Computed values

Formula	Case	Theory	Remark	Result
HCO adsorbed on the Ru(101̄5) surface	-	rev-vdW-DF2	this method missed its lab check	E_f [CH₄(g)/H₂O(g)/H₂(g) reference] 0.64 eV
CHC(C)CH adsorbed on the Mo(111) surface	-	RPBE//rev-vdW-DF2	the same calculation in rev-vdW-DF2 missed its lab check	energy of formation from CH₄(g) and H₂(g) 4.85 eV
SiH adsorbed on Si/Ti-terminated C54-TiSi2(131) (axes a < b < c)	-	optB88-vdW//rev-vdW-DF2	the same calculation in rev-vdW-DF2 missed its lab check	energy of formation from SiH₄(g) and H₂(g) -0.89 eV
amorphous InGaZnO₄ with one O atom replaced by N	site bonds in the undoped host: Ga–O 1.89 Å, Zn–O 1.95 Å, In–O 2.12 Å, E_F = E_VBM + E_g, atomic references ½N₂ and ½O₂	DD-PBE0	a learned potential made the glass; not checked against measurements, and a related check on crystals missed; one site in one model; includes a lasting rearrangement of the glass	formation energy at charge +1 6.12 eV
chlorine substituting for oxygen in amorphous indium zinc oxide with In:Zn = 1:1	average over sites, Fermi energy at the conduction band bottom, with respect to ½Cl₂ and ½O₂	HSE06 (relaxed in HSE06)	a learned potential made the glass; not checked against measurements; the sites that gave a value needn't be typical; some sites trap no further electrons; some of its traps are shallow in r2SCAN, and may ionise in a larger cell	formation energy at charge -1 3.23 eV
CH₂N on N/Ti-terminated TiN(100)	-	RPBE//rev-vdW-DF2	the same calculation in rev-vdW-DF2 missed its lab check	E_f [CH₄(g)/NH₃(g)/H₂(g) reference] 2.28 eV
O-vacancy defect near the interface of an amorphous HfO₂ film on amorphous InGaZnO₄	5.1 Å deep in a-InGaZnO₄ from interface 1, bonded to 2 Ga, 1 In and 1 Zn, for E_F at the valence band edge of a-InGaZnO₄ and O₂ molecules as the reservoir	HISS	one site in one model; the defect moves or rebonds away from this site; not converged with the cell's size; a lower structure may be missing; not checked against measurements	formation energy of the defect with charge q = +2 -3.49 eV
a-In-Ga-Zn-O (In:Ga:Zn = 1:3:6) containing an O_i defect	at a site where it rests at charge 0 as a peroxide ion, with O bonded to Ga at 1.92 Å, Zn at 2.13 Å, Zn at 2.19 Å, and O bonded to Zn at 2.08 Å, Ga at 2.08 Å, Fermi level at the conduction band minimum, against ½O2	r2SCAN	a learned potential made the glass; not checked against measurements, and a related check on crystals missed; one site in one model; includes a lasting rearrangement of the glass	formation energy at charge -2 -1.43 eV
Ir adatom on F-precovered Ir(211) (5.5 F/nm²)	simulation cell of 1.09 nm² in the surface plane	r²SCAN+rVV10//rev-vdW-DF2	the same calculation in rev-vdW-DF2 missed its lab check on clean surfaces; an adsorbed state may be short-lived	formation energy with respect to Ir(s) 0.84 eV; adsorption energy relative to that on the clean surface (positive = destabilized) 0.33 eV
Al(CH₂CHCH₂)(N(CH₃)₂) adsorbed at the Al/Co-terminated (110) face of CoAl	-	RPBE//rev-vdW-DF2	the same calculation in rev-vdW-DF2 missed its lab check	formation energy taking Al(s), CH₄(g), NH₃(g) and H₂(g) as the reference states 4.56 eV
Mo((CH3)3CN)(N(CH3)2)2 adsorbed on Si-terminated hexagonal MoSi2(10-11)	-	optB88-vdW//rev-vdW-DF2	the same calculation in rev-vdW-DF2 missed its lab check	formation energy taking Mo(s), CH₄(g), NH₃(g) and H₂(g) as the reference states 4.75 eV
CHCHC adsorbed on the Ni(111) surface	-	RPBE//rev-vdW-DF2	the same calculation in rev-vdW-DF2 missed its lab check	energy of formation from CH₄(g) and H₂(g) 4.77 eV
Ge vacancy near the interface of pseudomorphic Si₀.₇₅Ge₀.₂₅ on Si(001)	3.4 Å into the Si0.75Ge0.25 from interface 1, at a site bonded to 2 Ge + 2 Si, Fermi level at the VBM of Si0.75Ge0.25, against Ge	r2SCAN	one site in one model; includes a wider rearrangement of the stack; not checked against measurements	formation energy of the defect with charge q = 0 3.24 eV; formation energy of the defect with charge q = -1 3.50 eV; formation energy of the defect with charge q = -2 3.96 eV
N adatom on Rh(111) precovered with 2.0 CN per nm²	simulation cell of 1.01 nm² in the surface plane	RPBE//rev-vdW-DF2	the same calculation in rev-vdW-DF2 missed its lab check on clean surfaces	energy of formation from NH₃(g) and H₂(g) 0.83 eV; adsorption energy relative to that on the clean surface (positive = destabilized) 0.06 eV
Sc(CH3NC(CH3)NCH2) adsorbed on Al/Sc-terminated Al3Sc(111) precovered with 12.1 N per nm²	1.16 nm² cell	RPBE//rev-vdW-DF2	the same calculation in rev-vdW-DF2 missed its lab check on clean surfaces; the surface itself rearranges; the layer rearranges into a lower form than its reference; the layer has a lower arrangement that the search missed; may include a further rebuilding of the surface	formation energy taking Sc(s), CH₄(g), NH₃(g) and H₂(g) as the reference states 1.60 eV
a-In-Ga-Zn-O (In:Ga:Zn = 1:1:2) containing an F_i defect	fluoride when the charge is -1, F bridging Zn, Zn and In at 2.03, 2.14 and 2.20 Å respectively, Fermi level at the CB minimum, μ_F taken from ½F₂	HISS	a learned potential made the glass; not checked against measurements; one site in one model	formation energy at charge -1 -4.56 eV
O vacancy binding two H atoms in amorphous In-Ga-Zn-O (In:Ga:Zn = 1:1:4)	average over sites, Fermi energy at the conduction band bottom, with respect to ½O₂ and ½H₂	HSE06 (relaxed in HSE06)	a learned potential made the glass; not checked against measurements	formation energy at charge +2 2.86 eV; formation energy at charge 0 3.63 eV
NHN adsorbed on the Pt(111) surface	-	optB88-vdW//rev-vdW-DF2	the same calculation in rev-vdW-DF2 missed its lab check	energy of formation from NH₃(g) and H₂(g) 1.85 eV
vacant surface lattice site on (311)-oriented fcc Al	ideal truncation of the bulk crystal	RPBE	not checked against measurements	formation energy with respect to the bulk 0.18 eV
a-In-Ga-Zn-O (In:Ga:Zn = 3:2:1) containing an F_i defect	fluoride when the charge is -1, F bridging In, In and Ga at 2.14, 2.26 and 2.31 Å respectively, Fermi level at the CB minimum, μ_F taken from ½F₂	DD-PBE0	a learned potential made the glass; not checked against measurements; one site in one model	formation energy at charge -1 -2.84 eV
surface-bound Mo(CO)₃ on silicon-terminated Mo₃Si(110)	-	RPBE//rev-vdW-DF2	the same calculation in rev-vdW-DF2 missed its lab check	formation energy taking Mo(s), CH₄(g), H₂O(g) and H₂(g) as the reference states 4.83 eV
NiCl on δ-Ni₂Si(100), Ni-terminated, in the b < a < c axis setting	-	RPBE//rev-vdW-DF2	the same calculation in rev-vdW-DF2 missed its lab check	formation energy E_f with respect to solid nickel and gaseous HCl and H₂ -1.02 eV
amorphous In₂O₃ with one O atom replaced by F	at an O site with original In–O bond lengths of 2.04, 2.05 and 2.10 Å, E_F at the CBM, referenced to ½F₂ and ½O₂	HSE06 (relaxed in HSE06)	a learned potential made the glass; not checked against measurements; one site in one model; may include the glass's own relaxation; the ion has left its site, so it's more like an interstitial near a neutral vacancy	formation energy at charge -1 -0.16 eV
a-In-Ga-Zn-O (In:Ga:Zn = 2:1:2) containing an O_i defect	at a site where it rests at charge 0 as a peroxide ion, with O bonded to Zn at 1.99 Å, Zn at 2.05 Å, and O bonded to Ga at 2.10 Å, In at 2.24 Å, Zn at 2.25 Å, Fermi level at the conduction band minimum, against ½O2	HISS	a learned potential made the glass; not checked against measurements, and a related check on crystals missed; one site in one model	formation energy at charge 0 0.78 eV; formation energy at charge -2 -1.31 eV
molecular N₂ at an interstitial site in a-In-Zn-O (In:Zn atomic ratio 2:1)	next to a void, where at charge 0 it settles as molecular N₂, one N forming a 2.43 Å bond to Zn and the other lacking metal bonds, Fermi level at the bottom of the conduction band, N₂ gas as the reference state	HSE06 (relaxed in HSE06)	a learned potential made the glass; not checked against measurements; without dispersion; one site in one model	formation energy at charge 0 1.97 eV
WHO₂Cl adsorbed on the W(110) surface	-	rev-vdW-DF2	this method missed its lab check; some starts fell apart, so it may be short-lived	formation energy taking W(s), HCl(g), H₂O(g) and H₂(g) as the reference states -3.84 eV
chlorine substituting for oxygen in amorphous gallium zinc oxide with Ga:Zn = 1:2	fourfold oxygen site, Zn–O bonds of 1.90, 1.92, 1.95 and 2.04 Å before substitution, ε_F at the CBM, ½Cl₂ and ½O₂ as references	HSE06	a learned potential made the glass; not checked against measurements; one site in one model	formation energy at charge -1 2.63 eV
interstitial molecular N₂ in amorphous In-Ga-Zn-O with In:Ga:Zn of 1:3:2	next to a void, where at charge 0 it settles as molecular N₂, both N atoms lacking metal bonds, Fermi level at the bottom of the conduction band, N₂ gas as the reference state	HISS	a learned potential made the glass; not checked against measurements; without dispersion; one site in one model	formation energy at charge 0 1.03 eV
Co(tmeda) adsorbed on Si-terminated CoSi2(111) precovered with 16.1 Si per nm²	1.12 nm² cell, tmeda: tetramethylethylenediamine	RPBE//rev-vdW-DF2	the same calculation in rev-vdW-DF2 missed its lab check on clean surfaces	formation energy taking Co(s), CH₄(g), NH₃(g) and H₂(g) as the reference states 7.36 eV; adsorption energy relative to that on the clean surface (positive = destabilized) 0.77 eV
CH₂CHCH₂ adsorbed on (100)-oriented CoSi with Co/Si termination after predeposition of 15.4 Si atoms/nm²	simulation cell of 1.17 nm² in the surface plane	r²SCAN+rVV10//rev-vdW-DF2	the same calculation in rev-vdW-DF2 missed its lab check on clean surfaces; the surface itself rearranges; the layer rearranges into a higher form than its reference, and a lower one may exist; the slab's lower magnetic state isn't used	energy of formation from CH₄(g) and H₂(g) 1.62 eV; adsorption energy relative to that on the clean surface (positive = destabilized) -0.40 eV
a-In-Ga-Zn-O (In:Ga:Zn = 1:2:1) containing an Cl_i defect	where at charge -1 it settles as chloride, Cl forming 2.57 Å and 2.82 Å bonds to In, Fermi level at the bottom of the conduction band, ½Cl₂ as the reference state	r2SCAN	a learned potential made the glass; not checked against measurements; one site in one model	formation energy at charge -1 -1.32 eV
H_i near the Si₃N₄/GaN interface, both polar faces of GaN	1.8 Å into the amorphous Si3N4 from interface 2, the N face, (000-1), of GaN against Si3N4, bonded to 1 N at charge +1, bonded to 1 Si at charge -1, Fermi level at the VBM of GaN, against H2 molecules	HISS	one site in one model; the H stays a proton, with its electrons on the stack's own atoms; not checked against measurements	formation energy of the defect with charge q = 0 0.08 eV